Calculated properties

Formula	Symmetry	System	Method	Result
Ba3ZnP2O	P4/mmm	-	GW (G0W0@r2SCAN)	calculated smallest direct gap 1.430 eV
Hf<sub>6</sub>CN<sub>5</sub>	#12	uniaxial strain ε = -2.4% along [010]	LDA	density of states within about 0.4 eV of the Fermi level 0.260 states/eV per atom